First-principles data

We ran HSE06 on the Ti–H complex (Ti_Al–H_i) in aluminum nitride (AlN) (in its lowest form at each charge) (remark: not checked against measurements) and found that its defect relaxation volume for q = 0 is 5.5 Å^3, its dE_f/dε for biaxial strain in the (001) plane, tension positive, q = 0 is -93 meV/%, its minimum ∂E_form/∂ε over orientations, uniaxial tension along [100] with lateral relaxation, charge state 0 is -37 meV/% and its maximum ∂E_form/∂ε over orientations, uniaxial tension along [100] with lateral relaxation, charge state 0 is -25 meV/%.
When the C–vacancy complex (C_As–V_As) in aluminum arsenide (AlAs) (in its lowest form at each charge) is calculated with r2SCAN (remark: not checked against measurements), the relaxation volume for q = +2, EF at the VBM is -12.3 Å^3, the relaxation volume ΔV_rel of the +2 charge state, Fermi energy at the conduction band edge is -18.6 Å^3, the biaxial strain coefficient of the defect formation energy ((001) plane, tensile positive), lowest value over all orientations, charge state +2, Fermi energy at the valence-band edge is 22 meV/%, the upper bound over defect orientations of the formation energy change per unit tensile biaxial strain in the (001) plane, charge +2, Fermi level at VBM is 81 meV/%, the rate of change of the formation energy with uniaxial-stress tensile strain along [110], q = +2, Fermi energy at the valence band edge, lowest value over orientations is -11 meV/% and the upper limit over orientations of the formation energy vs. tensile strain slope, uniaxial stress along [110], charge +2, Fermi energy at the valence band edge is 41 meV/%.
When the Si–vacancy complex (Si_In–V_In) in cubic indium oxide (in its lowest form at each charge) is calculated with r2SCAN (remark: not checked against measurements), the relaxation volume for q = -2, EF at the VBM is 0.1 Å^3, the relaxation volume ΔV_rel of the -2 charge state, Fermi energy at the conduction band edge is -10.7 Å^3, the biaxial strain coefficient of the defect formation energy ((001) plane, tensile positive), lowest value over all orientations, charge state -2, Fermi energy at the valence-band edge is -95 meV/%, the upper bound over defect orientations of the formation energy change per unit tensile biaxial strain in the (001) plane, charge -2, Fermi level at VBM is 61 meV/%, the rate of change of the formation energy with uniaxial-stress tensile strain along [110], q = -2, Fermi energy at the valence band edge, lowest value over orientations is -128 meV/% and the upper limit over orientations of the formation energy vs. tensile strain slope, uniaxial stress along [110], charge -2, Fermi energy at the valence band edge is 95 meV/%.
We ran r2SCAN on an O interstitial defect (O_i) in Cu2Al3 in P-3m1, no. 164 and found that its Ω_rel (supercell size: 180 sites) is 9.4 Å^3 and its shortest defect–Al distance is 1.82 Å.
When the Cl–H complex (Cl_S–H_i) in zinc-blende ZnS in F-43m, no. 216 (in its lowest form at each charge) is calculated with r2SCAN (remark: not checked against measurements), the defect relaxation volume for q = 0 is 8.7 Å^3, the biaxial strain coefficient of the defect formation energy ((001) plane, tensile positive), lowest value over all orientations, charge state 0 is -59 meV/%, the (dE_f/dε_∥)_max over orientations, (001) biaxial strain, tension positive, q = 0 is 14 meV/%, the minimum ∂E_form/∂ε over orientations, uniaxial tension along [110] with lateral relaxation, charge state 0 is -30 meV/% and the maximum ∂E_form/∂ε over orientations, uniaxial tension along [110] with lateral relaxation, charge state 0 is 39 meV/%.
We ran r2SCAN on Sb on Ta's site in rock-salt TaC in Fm-3m (remark: not checked against measurements) and found that its relaxation volume ΔV_rel is 5.3 Å^3, its rate of change of formation energy with (001) in-plane biaxial tensile strain is -181 meV/% and its strain derivative of the defect formation energy under uniaxial tension along [100] is -77 meV/%.
We ran DD-r2SCAN on N at the O position (N_O) in magnesium oxide (MgO) (in its lowest form at each charge) (remark: not checked against measurements) and found that its relaxation volume for q = +1, EF at the VBM is 4.5 Å^3 and its relaxation volume ΔV_rel of the +1 charge state, Fermi energy at the conduction band edge is 14.9 Å^3.
When a gallium–oxygen divacancy (V_Ga–V_O) in IGZO (InGaZnO4) in P2/m, no. 10 (with its cations ordered, in its lowest form at each charge) is calculated with HSEsol (remark: not checked against measurements), the relaxation volume for q = -1, EF at the VBM is 3.0 Å^3, the relaxation volume ΔV_rel of the -1 charge state, Fermi energy at the conduction band edge is -0.7 Å^3, the ∂E^f/∂ε_biax, (001) plane, tensile ε > 0, q = -1, EF = VBM is -178 meV/% and the strain derivative of the defect formation energy under uniaxial tension along [100], charge state -1, Fermi level at the VBM is -40 meV/%.
We ran r2SCAN on a vacancy of O in cubic Sc2O3 in Ia-3 (in its lowest form at each charge) (remark: not checked against measurements) and found that its defect relaxation volume for q = 0 is 0.2 Å^3, its biaxial strain coefficient of the defect formation energy ((001) plane, tensile positive), lowest value over all orientations, charge state 0 is -10 meV/%, its (dE_f/dε_∥)_max over orientations, (001) biaxial strain, tension positive, q = 0 is 7 meV/%, its minimum ∂E_form/∂ε over orientations, uniaxial tension along [110] with lateral relaxation, charge state 0 is -10 meV/% and its maximum ∂E_form/∂ε over orientations, uniaxial tension along [110] with lateral relaxation, charge state 0 is 3 meV/%.
We ran r2SCAN on an Al interstitial (Al_i) in Al5Mo in R-3c, no. 167 (Al-Al dumbbell on Al's site, lowest such form found) and found that its Ω_rel (supercell size: 192 sites) is 23.1 Å^3.
We ran HSE06 on C on O's site next to N on O's site in HfZrO4 in Pc (an ordered alloy, in its lowest form at each charge) (remark: not checked against measurements) and found that its relaxation volume for q = +1, EF at the VBM is 5.9 Å^3, its relaxation volume ΔV_rel of the +1 charge state, Fermi energy at the conduction band edge is 7.7 Å^3, its ∂E^f/∂ε_biax, (001) plane, tensile ε > 0, q = +1, EF = VBM is -304 meV/% and its strain derivative of the defect formation energy under uniaxial tension along [100], charge state +1, Fermi level at the VBM is -135 meV/%.
We ran HSE06 on an O vacancy (V_O) in θ-alumina (in its lowest form at each charge) (remark: not checked against measurements) and found that its relaxation volume for q = -1, EF at the VBM is 1.1 Å^3 and its relaxation volume ΔV_rel of the -1 charge state, Fermi energy at the conduction band edge is -6.2 Å^3.
We ran DD-r2SCAN on an O substitutional (O_Ge) in germanium (Ge) (in its lowest form at each charge) and found that its relaxation volume for q = -2, EF at the VBM is -7.7 Å^3, its relaxation volume ΔV_rel of the -2 charge state, Fermi energy at the conduction band edge is -23.2 Å^3, its biaxial strain coefficient of the defect formation energy ((001) plane, tensile positive), lowest value over all orientations, charge state -2, Fermi energy at the valence-band edge is -3 meV/%, its upper bound over defect orientations of the formation energy change per unit tensile biaxial strain in the (001) plane, charge -2, Fermi level at VBM is 145 meV/%, its rate of change of the formation energy with uniaxial-stress tensile strain along [110], q = -2, Fermi energy at the valence band edge, lowest value over orientations is -4 meV/% and its upper limit over orientations of the formation energy vs. tensile strain slope, uniaxial stress along [110], charge -2, Fermi energy at the valence band edge is 147 meV/%.
When N at the O position (N_O) in polar orthorhombic hafnium oxide in Pca21, no. 29 (in its lowest form at each charge) is calculated with DD-r2SCAN (remark: not checked against measurements), the defect relaxation volume for q = 0 is 1.9 Å^3.
We ran PBEsol on a P substitutional (P_Fe) in α-iron (remark: the same calculation in RPBE missed its lab check) and found that its relaxation volume ΔV_rel is -1.2 Å^3, its rate of change of formation energy with (110) in-plane biaxial tensile strain is 20 meV/% and its strain derivative of the defect formation energy under uniaxial tension along [100] is 5 meV/%.
When a N interstitial defect (N_i) in baddeleyite (zirconia) (in its lowest form at each charge) is calculated with DD-r2SCAN (remark: not checked against measurements), the relaxation volume for q = -1, EF at the VBM is 7.0 Å^3, the relaxation volume ΔV_rel of the -1 charge state, Fermi energy at the conduction band edge is 6.7 Å^3, the ∂E^f/∂ε_biax, (001) plane, tensile ε > 0, q = -1, EF = VBM is -81 meV/% and the strain derivative of the defect formation energy under uniaxial tension along [100], charge state -1, Fermi level at the VBM is -70 meV/%.